We ran DFT-PBEsol on the band of the O-H stretch of hydrogen-bonded OH bonded to Si (one mode per cell) at the reacting site after the step O-H* + Hf(OEt)4 → O-Hf(OEt)3* + EtOH on hydroxylated α-cristobalite SiO2(101) (single silanols, 4.9 OH/nm²) (1.6 nm² surface cell) (remark: not checked against measurements; the product may have lower forms) and found that its surface-normal component of the infrared intensity per cell is 410 km/mol.